DFT results

YZrAs (P4/nmm), phosphorus incorporated on the arsenic sublattice (P_{As}), 1-in-8 replacement by SG4 -> DOS within ~0.4 eV of E_F 0.796 states/eV per atom
Cu3AsS4 (P-43m), molybdenum incorporated on the copper sublattice (Mo_{Cu}), 1-in-12 replacement by HSE06 (remark: doubtful: a missing or small moment may come from starting with too little spin, or none) -> DOS within ~0.4 eV of E_F 0.228 states/eV per atom
CaRuPd2Ga4 (R-3m), hafnium incorporated on the calcium sublattice (Hf_{Ca}), 1-in-4 replacement by PBEsol -> DOS within ~0.4 eV of E_F 0.397 states/eV per atom
CoPt3 (Pm-3m), Be substituting for Co, 1 in 8 by AM05 -> DOS within ~0.4 eV of E_F 1.316 states/eV per atom, degree of spin polarisation around E_F -43.24 %, largest local spin magnetic moment μ_spin 1.977 μB
PtNi3CuAl3 (P4mm), cobalt incorporated on the platinum sublattice (Co_{Pt}), 1-in-4 replacement by TM -> DOS within ~0.4 eV of E_F 0.469 states/eV per atom
Ta3V2CN4 (P-6m2), zirconium incorporated on the tantalum sublattice (Zr_{Ta}) (site 1 of 2), 1-in-12 replacement by r²SCAN -> DOS within ~0.4 eV of E_F 0.435 states/eV per atom
TaW3S2Se6 (P3m1) by LDA -> DOS within ~0.4 eV of E_F 0.203 states/eV per atom
MgHf4S8 (C2/m), neutral vacancy on the hafnium sublattice (V_{Hf}) (site 2 of 2), periodic cell with 26 atoms by r²SCAN -> DOS within ~0.4 eV of E_F 0.008 states/eV per atom
Mn3CoAl4 (P4/mmm) by AM05 -> DOS within ~0.4 eV of E_F 0.560 states/eV per atom, degree of spin polarisation around E_F -32.75 %, largest local spin magnetic moment μ_spin 2.431 μB
HfZr2MoN4 (P3m1), neutral vacancy on the hafnium sublattice (V_{Hf}), periodic cell with 32 atoms by PBEsol -> DOS within ~0.4 eV of E_F 0.423 states/eV per atom
Ru2NiB2 (P4/mbm), neutral interstitial hydrogen atom (H_{i}), periodic cell with 40 atoms by r²SCAN+SOC -> DOS within ~0.4 eV of E_F 0.609 states/eV per atom
VCr2Mn3 (P4/mmm) by HSE06 -> DOS within ~0.4 eV of E_F 0.808 states/eV per atom
InAl5P4Sb2 (P3m1), selenium incorporated on the antimony sublattice (Se_{Sb}) (next to 1 Al and 3 In), 1-in-6 replacement by HSE06 -> DOS within ~0.4 eV of E_F 0.162 states/eV per atom
ordered Ga2.5Al1.5N3As (P3m1), neutral vacancy on the arsenic sublattice (V_{As}) (next to 4 Ga), periodic cell with 48 atoms by r²SCAN -> DOS within ~0.4 eV of E_F 0.079 states/eV per atom
Ti2CuAl3 (P3m1) by r²SCAN+rVV10 -> DOS within ~0.4 eV of E_F 0.667 states/eV per atom
RuFeIr4 (Pmmm) by HSE06 -> DOS within ~0.4 eV of E_F 0.697 states/eV per atom, degree of spin polarisation around E_F -6.04 %, largest local spin magnetic moment μ_spin 3.491 μB